Crystal; Space group; Functional; Result
LaPd2Rh2Hg; Imm2; r2SCAN; mean interatomic distance between rhodium and its 6 nearest neighbouring atoms 2.683 Å
IrRhP4; Pc; HSE06; "mean interatomic distance between rhodium and its 6 nearest neighbouring atoms 2.354 Å; mean interatomic distance between iridium and its 6 nearest neighbouring atoms 2.358 Å"